diamond cubic Si in Fd-3m, Mn on Si's site, charge -2, spin 5/2, about Td symmetry, nucleus: Si with 4 Si at 2.35 to 2.36 Å, 7.71 Å from the atom with the most spin, mean of 12 alike by PBEsol on HSE06 geometries (remark: the isotropic part lacks core polarization) => isotropic ²⁹Si hyperfine coupling a -1.25 MHz, axial ²⁹Si hyperfine coupling b (A∥ = a + 2b) -0.23 MHz